Simulation summary

TiN(100) (clean surface), reaction ethanedithiol → C2H5S2* + H* (by S-H scission, on the surface's metal atoms; ethanedithiol = 1,2-ethanedithiol), 1.16 nm² cell; optB88-vdW//r2SCAN+rVV10 (remark: r2SCAN+rVV10 missed its lab check on barriers; a structure isn't fully relaxed; its electronic state is in doubt); activation energy Ea referenced to the adsorbed state 0.61 eV
gaseous SiH3OH, 10 Pa in 100 Pa of N2; unimolecular rate theory on ωB97M-V//PBE0-D3(BJ) (remark: this method missed its lab check on main-group rates); lg(k/s⁻¹) at 100 °C, total for one-step unimolecular decomposition -24.4; lg(k/s⁻¹) at 200 °C, total for one-step unimolecular decomposition -16.4; lg(k/s⁻¹) at 300 °C, total for one-step unimolecular decomposition -11.2; lg(k/s⁻¹) at 400 °C, total for one-step unimolecular decomposition -7.5; onset temperature of one-step unimolecular decomposition, criterion k_tot = 0.01 s⁻¹ 650 °C
Ca/Ta co-doped zinc-blende GaN (4.17% Ca and 2.08% Ta, as fractions of cation sites), stress-free, one quasi-random Ga45Ca2TaN48 cell; PBEsol (remark: not checked against measurements); a-axis lattice parameter 4.535 Å
Si3N4 (amorphous, 4.3 NH2 + 4.3 NH per nm²), C atom (bonded to 3 H and N; C-N 1.46 Å) of intact adsorbed Hf(NMe2)4, coverage 0.86 per nm²; HSE06 ΔSCF on r2SCAN+rVV10 geometries (remark: its lab check passed, but had no case like this; one small patch, and a learned potential made the glass; the surface is metastable, as it has a lower form; a bond of the surface opens); C 1s XPS peak position on a binding-energy scale zeroed at the adsorbate-free surface's vacuum level and calibrated with one measured line 289.27 eV
AlCl3/Cl-covered GaN(0001), 3 Cl per 4 top Ga, coverage 0.95 per nm², intact; RPBE-D3//r2SCAN+rVV10 (remark: not checked against measurements; the slab has an unscreened polarization field; counts from the monomer, though the vapour can be largely dimers); ΔE_ads (negative means binding) -0.41 eV
cubic Al in Fm-3m, free-standing 2.35 nm diameter [100] nanowire, 109 atoms per repeat; r2SCAN; average bond length change upon relaxation from the ideal cut -0.2 %; maximum wire width measured from nucleus to nucleus 23.0 Å
c-In2O3, V_In, charge 0, spin 1/2, on the In site with 6 O at a mean 2.19 Å, about C2 symmetry, nucleus: O with 4 In at 2.16 to 2.23 Å, 2.78 Å from the atom with the most spin, mean of 2 alike; PBEsol on HSE06 geometries; isotropic ¹⁷O HFCC -4.54 MHz; anisotropic ¹⁷O hyperfine coupling constant b (A∥ = a + 2b) -4.23 MHz; ¹⁷O quadrupole coupling constant -1.16 MHz; Voronoi spin population of the atom 0.025 electrons
one extra La atom in amorphous SiC:H containing 42% H, charge +1, mean over cells' lowest sites; r2SCAN (remark: the glass is a bond-switching model); total magnetisation 0 μB
alpha-Al2O3, Al_i, charge 0, spin 1/2, about C3 symmetry, nucleus: O with 4 Al at 1.83 to 2.02 Å, 3.67 Å from the atom with the most spin, mean of 3 alike; HSE06 (remark: the state is in doubt); oxygen-17 hyperfine interaction tensor eigenvalue closest to zero -3.98 MHz; intermediate-magnitude principal value of the ¹⁷O hyperfine tensor -4.00 MHz; ¹⁷O HFC principal value Aii (greatest in magnitude) -5.15 MHz; A_iso^core(¹⁷O) 0.15 MHz
LaRuSi3 in I4mm, r2SCAN structure; HSE06; mean Fermi velocity vF 7.26 ×10⁵ m/s
hydrogenated amorphous silicon nitride (SiN:H) with 20% H (modelled as Si44N62H26), reaction Si-N + H2O → Si-OH + H-N of one molecule with one Si-N bond, mean over 3 typical bonds; r2SCAN on r2SCAN+rVV10 geometries (remark: barely checked against measurements; the glass is a bond-switching model; probably about 0.2 eV too low, to judge by coupled cluster on molecules; many such bonds gave no path; at some sites the attacked bond doesn't fully break; at some sites it includes a lasting rearrangement of the glass); relative TS energy ΔETS (w.r.t. the gas-phase reactant and guest-free glass) 2.11 eV
YMgPd in P-62m, r2SCAN structure; HSE06 + Boltzmann transport with a constant mean free path (remark: not checked against measurements); orbital MR (B ⊥ I, Bλ = 100 T nm, three-axis average) 3.6 %; orbital MR (B ⊥ I, Bλ = 1000 T nm, three-axis average) 65 %; orbital Δρ/ρ (B ∥ I, three-axis average, Bℓ = 100 T nm) 2.2 %; orbital Δρ/ρ (B ∥ I, three-axis average, Bℓ = 1000 T nm) 32 %
tetragonal perovskite BaTiO3, W_Ti; HSE06 (remark: the perfect host is probably unstable at 0 K); ZPL (h⁺ capture at q = +1) 2.97 eV; reorganization energy for hole capture by the q = +1 defect 0.91 eV; average phonon energy for hole capture in charge state +1 79 meV; Huang–Rhys factor (lower bound) for hole capture in the +1 charge state 11.5; classical nonradiative hole-trapping barrier (defect charge +1 before capture) 1.16 eV; peak photon energy emitted if hole capture by the +1 charge state is radiative 2.05 eV
zinc blende GaAs, V_Ga–H_i center, charge -1, spin 1/2, about Cs symmetry, nucleus: As with 4 Ga at 2.45 to 2.47 Å, 4.14 Å from the atom with the most spin, mean of 2 alike; HSE06 (remark: probably depends on the cell's size; the isotropic part lacks core polarization; in a test radical the isotropic part was over 25% off the all-electron value); ⁷⁵As A-tensor principal value closest to zero -2.96 MHz; arsenic-75 hyperfine tensor eigenvalue with the middle absolute value -3.22 MHz; ⁷⁵As A-tensor principal value A3 (ordered by increasing magnitude) 26.8 MHz
fluorinated wurtzite ZnO (10-10) surface with an F coverage of 11.9 nm⁻², ligand transfer F* + TiCl4 → Cl* + TiFCl3, which hands Cl to a top Zn atom (originally bonded to 4 F and 1 O), 1.34 nm² cell; r2SCAN+rVV10 (remark: a ligand has nearly transferred in the adsorbed state; the saddle covers only part of the step; the surface is metastable, as it has a lower form); ΔE_ZPE for the barrier measured from the adsorbed state -0.04 eV
the first transition state in the aqueous cleavage of the Si-As bond of SiH2(OH)-AsH2 (a cluster model of arsenic-doped silicon) by OH⁻, 3 further explicit waters, etchant at 1 mol/L, associative path; at this point: Si-O forms and H transfer; ωB97M-V/SMD//B3LYP-D4; Wiberg index of the scissile Si–As bond to the leaving group 0.95; net atomic charge of the silicon centre from intrinsic atomic orbitals 0.97 e; intrinsic atomic orbital (IAO) charge of the departing arsenic -0.11 e; WBI(Si–O, forming) 0.10
gaseous O, name: oxygen atom; ωB97M-V//ωB97X-D3(BJ) (remark: not checked against measurements); electron affinity (adiabatic) 1.47 eV
loss of one Cl atom from adsorbed MoOCl4 to the Mo(110) surface, leaving MoOCl3* and Cl*, at a CH3 precoverage of 7.1 per nm², 1.12 nm² cell; optB88-vdW//rev-vdW-DF2 (remark: the same calculation in rev-vdW-DF2 missed its lab check on clean surfaces' barriers; the layer rearranges into a higher form than its reference, and a lower one may exist; the barrier may be too high, as the path starts above the reactants' lowest state); activation energy from the adsorbed reactant 0.87 eV
the first intermediate in the aqueous cleavage of the Si-O bond of Si(CH2SiH3)(OH)2-OSiH3 (a cluster model of a low-k film or a silane's monolayer) by HF with H3O⁺, 3 further explicit waters, etchant at 1 mol/L, its parts already together, associative path; at this point: adduct; ωB97M-V/SMD//B3LYP-D4; Wiberg index of the scissile Si–O bond to the leaving group 0.71; net atomic charge of the silicon centre from intrinsic atomic orbitals 1.84 e; intrinsic atomic orbital (IAO) charge of the departing oxygen -1.01 e; Wiberg bond index of the newly formed Si–F bond 0.52
non-crystalline InGaZnO4 formed by cooling at 270 kelvin per picosecond, O atom (bonded to 2 In, 1 Ga and 1 Zn at 1.90 to 2.25 Å), defect-free, quenched sample 8; HSE06 on r2SCAN geometries (remark: such values missed their lab check; a learned potential made the glass); ¹⁷O quadrupolar coupling constant C_Q 3.82 MHz
Cu2ZnGeTe4 in I-42m, r2SCAN structure; r2SCAN (remark: without dispersion, so weakly bound layers or chains may lie too far apart; its Fermi surface is small, so slight doping could change this greatly; it has a gap, or nearly one, in some functional, so may be no metal); ballistic conductance per unit area across the (001) plane 0.0130 ×10¹⁵ S/m²; ballistic conductance per unit area across the (100) plane 0.0135 ×10¹⁵ S/m²; ballistic conductance per unit area across the (110) plane 0.0135 ×10¹⁵ S/m²; ballistic conductance per unit area across the (101) plane 0.0136 ×10¹⁵ S/m²; ballistic conductance per unit area across the (111) plane 0.0135 ×10¹⁵ S/m²
clean Cu(111), reaction MoO2Cl2 → MoO2Cl* + Cl*, 0.88 nm² cell, gas at 10 Pa; transition-state theory on r2SCAN+rVV10 (remark: this method missed its lab check on sticking probabilities); Arrhenius activation energy for reaction from the adsorbed state (250 °C) 0.08 eV; log10(A / s⁻¹) for the reaction from the adsorbed state at 250 °C 12.2; log10 of the forward rate constant from the adsorbed state (s⁻¹) at 250 °C 11.4; common logarithm of the rate coefficient for the reverse process (per second) at 250 °C 7.2; log10 of the forward turnover frequency in s⁻¹ at 250 °C, neglecting the reverse reaction 4.2
Se–In pair (neutral atoms, isolated), lowest electronic state found, relative to the separate atoms; scalar-relativistic CCSD(T) (remark: not checked against measurements); V(r = 1 Å) 188.3 eV; V(r = 1.1 Å) 118.0 eV; V(r = 1.2 Å) 75.28 eV; V(r = 1.3 Å) 48.50 eV; V(r = 1.4 Å) 31.13 eV; V(r = 1.5 Å) 19.57 eV
amorphous In-Ga-Zn oxide (In:Ga:Zn = 2:1:1), O atom (bonded to 2 In, 1 Ga and 1 Zn; 2.78 Å from the defect) at an O vacancy holding one H (charge -1; as H on metal; the missing O was bonded to 1 In, 1 Ga and 1 Zn; nearest metals In at 2.2 Å, In at 2.6 Å, Ga at 3.3 Å, Zn at 3.6 Å and Ga at 3.8 Å); r2SCAN (remark: such values missed their lab check; a learned potential made the glass; it may ionize in a larger cell; metals trap two of the electrons, and in HSE06 such forms are almost never as stable as charge +1; includes a lasting rearrangement of the glass); ¹⁷O quadrupolar coupling constant C_Q 3.36 MHz; quadrupole asymmetry parameter η 0.54
wurtzite-type Al0.75Sc0.25N containing Hf at 6.25% of cation sites and charge-balancing cation vacancies at 2.08% of cation sites, stress-free, one quasi-random Al32Sc12Hf3N48 cell, single domain; r2SCAN (remark: not checked against measurements); C11 305 GPa; C12 150 GPa; C13 125 GPa; C33 219 GPa; C44 107 GPa
(10-10)-oriented 180° domain wall in Al0.500Mg0.250Si0.250N with the wurtzite structure, the zigzag inversion boundary IDB*, one random arrangement of 216 sites; HSE06 on r2SCAN+rVV10 geometries (remark: not checked against measurements); domain wall energy 217 mJ/m²; mean domain-wall motion barrier (rigid planar wall, one step) 505 mJ/m²
amorphous GaZnO_x (Ga/Zn = 1/5), O atom (bonded to 4 Zn; 3.58 Å from the defect) at interstitial H (charge -1; as a hydroxyl; nearest metals Ga at 2.4 Å, Zn at 2.5 Å, Zn at 2.5 Å, Zn at 2.6 Å and Zn at 3.0 Å); HSE06 on r2SCAN geometries (remark: such values missed their lab check; a learned potential made the glass; it may ionize in a larger cell; metals trap two of the electrons, and in HSE06 such forms are almost never as stable as charge +1; includes a lasting rearrangement of the glass); ¹⁷O quadrupolar coupling constant C_Q 1.83 MHz
substitutional Si on the W site in amorphous W2N, mean over sites; PBEsol on r2SCAN geometries (remark: not checked against measurements; a learned potential made the glass); E_sub with μ_Si and μ_W set to the bulk elements -0.81 eV
rock salt MgO, Mn_Mg, in its lowest form at each charge; HSE06 (remark: the supercell may bias an open shell's anisotropy; not checked against measurements); diagonal component of the isotropic elastic dipole tensor, P11 = P22 = P33 (charge state 0, positive for lattice expansion) 3.8 eV
gaseous CF3CH2, name: 2,2,2-trifluoroethyl radical; ωB97X-D3(BJ); separation between the carbon atoms 1.481 Å; R_C–H 1.080 Å; R_C–F 1.346 Å
RhH(PF3)4 on Rh(111); detailed balance with unit sticking on rev-vdW-DF2 (remark: this method missed its lab check on binding energies; an adsorbed state has a lower form, perhaps behind a barrier); log10 k_des(200 °C) in s⁻¹ 6.9; log10 k_des(300 °C) in s⁻¹ 9.1; log10 k_des(400 °C) in s⁻¹ 10.6
tetragonal Mo2N in I41/amd, dissolved Mn, rich limits set by the pure elements or spontaneous vacancies, ignoring other compounds; PBEsol on r2SCAN geometries (remark: not checked against measurements; the host's order may not be its lowest; the perfect host can distort, which makes this less sure; a lower, rearranged form of the interstitial may be missing; this route is in doubt); equilibrium interstitial diffusion activation energy Q in the Mo-rich limit, measured from its lowest-energy site 4.67 eV; equilibrium interstitial diffusion activation energy Q in the N-rich limit, measured from its lowest-energy site 4.97 eV